| Compound | Space group | System | Functional | Remark | Result |
|---|---|---|---|---|---|
| double perovskite Ba<sub>2</sub>LiReO<sub>6</sub> | - | - | DFT (PBE) | doubtful | mean distance from the Li site to its 6 nearest neighbours 2.204 Å |
| tetragonal TiCo<sub>2</sub>Al | P4/mmm | +1% biaxial strain in the (110) plane | DFT (PBE) | - | calculated band gap 0.00 eV |